DFT results

Crystal & Symmetry & System & Functional & Remark & Result & lab value \\
\hline
Co3Ag & P-6m2, No. 187 & (11-20) facet, d_slab = 5.2 Å & WC & doubtful: it includes the strain energy of another functional's geometry & surface energy γ 2.50 J m-2 & - \\
MgHg2Te3 & P3m1 & Se substituting for Te (site 3 of 6), 1 in 18 & r²SCAN+D3(BJ) & - & ΔE_sub -0.26 eV & - \\
Ti3Ru & Cmcm & (010) surface, 17.7 Å film & PBEsol & - & work function 4.19 eV & - \\
ZnC4H4O4 & C2, No. 5 & neutral missing O atom (site 2 of 2), 52-atom supercell & RS-DDH & - & calculated widest DOS gap near the Fermi level E_F 6.948 eV; calculated energy gap between occupied and unoccupied states 6.948 eV & - \\
La2Al2Se & R-3m, No. 166 & (11-20) facet, d_slab = 8.7 Å & PBEsol & - & DOS near E_F (about ±0.2 eV) 0.674 states/eV per atom & - \\
Co5Pd & P-3m1, No. 164 & (10-10) facet, d_slab = 6.6 Å & HSE06 & doubtful: the cells may be in different spin or electronic states, so their differences needn't come from the stated change & DOS near E_F (about ±0.2 eV) 0.279 states/eV per atom; near-E_F spin polarization -12.45 %; largest atomic spin magnetic moment 2.317 μB & - \\
PtAgCu2 & P4/mmm, No. 123 & (110) facet, d_slab = 3.9 Å & HSE06 & - & calculated bandgap energy 0.00 eV & - \\
MgSc2MoO6 & R3, No. 146 & - & WC & - & largest atomic spin magnetic moment 1.441 μB & - \\
RhAg7 & Fm-3m & - & PBEsol+DMFT & - & largest paramagnetic-state d-shell local moment at long times 0.152 μB; largest unscreened (instantaneous) d-shell local moment 1.152 μB & - \\
dolomite-type CaB2SnO6 & - & - & r2SCAN & - & unit-cell parameter a 4.868 angstrom; unit-cell edge length c 16.11 angstrom; ρ 4.167 g/cm3; mean NN distance 1.544 angstrom; average distance between B and its 3 nearest neighbours 1.376 angstrom & a = 4.862, c = 15.95 Å (nordenskiöldine, dolomite type, X-ray powder diffraction), density = 4.189 g/cm³ (nordenskiöldine, X-ray density from cell) \\
Pt3AgCu8 & C2/m & (001) surface, 19.2 Å film & vdW-DF2 & doubtful: the cells may differ in a second way, such as a distortion that only some of them made, so their differences needn't come from the stated change & work function 5.25 eV & - \\
Pd2Au3CuSn6 & P-3m1, No. 164 & (10-10) facet, d_slab = 3.6 Å & r2SCAN & - & surface energy γ 0.71 J m-2 & - \\
Ag3GeS4 & Pmn21 & (010) surface, 13.6 Å film & PBEsol & - & surface energy γ 0.18 J m-2 & - \\
θ-tantalum nitride & P-6m2, No. 187 & Lu substitutional on Ta, 1 out of 18 & r²SCAN+rVV10 & - & DOS near E_F (about ±0.4 eV) 0.245 states/eV per atom & - \\
Ga3BP4 & Amm2 & Ge substituting for B, 1 in 4 & r2SCAN & - & unit-cell parameter a 3.774 angstrom; b lattice parameter 7.465 angstrom; unit-cell edge length c 10.54 angstrom; average distance from the dopant site to its 4 nearest neighbors 2.455 angstrom; change in average atomic volume 3.254 % & - \\
MgTi4N5 & Immm, No. 71 & (001) facet, d_slab = 7.5 Å & r²SCAN+rVV10 & - & calculated bandgap energy 0.00 eV & - \\
InBNP & Cm, No. 8 & (010) facet, d_slab = 6.0 Å & HSE06 & - & ionisation energy 5.27 eV & - \\
ZrAuGa & P-6m2, No. 187 & (11-20) facet, d_slab = 4.3 Å & PBEsol & - & work function 4.49 eV & - \\
In2SbBi & I-42d, No. 122 & neutral missing Bi atom, 32-atom supercell & PBEsol & - & calculated energy gap between occupied and unoccupied states 0.000 eV & - \\
Ba2ScTaO6 & P4/mmm, No. 123 & neutral missing O atom (next to 2 Ta), vs. pure elements, 40 atoms/cell & HSE06 & doubtful: it includes the strain energy of another functional's geometry & formation energy E_f 6.50 eV & - \\
BZrN2Cl & I-4m2 & (100) surface, 7.8 Å film & PBEsol & - & electron affinity χ 4.06 eV & - \\
YMnFeGe2 & I-4m2, No. 119 & (100) facet, d_slab = 3.9 Å & HSE06 & - & calculated bandgap energy 0.00 eV & - \\
Zr3Se2 & I4/mmm & C substituting for Se, 3.85% C & PBEsol & - & DOS near E_F (about ±0.4 eV) 0.616 states/eV per atom & - \\
Ca3PdAl3Ge2 & P-62m, No. 189 & - & PET-OMAD-S (machine-learned potential) & - & K_0 70 GPa & - \\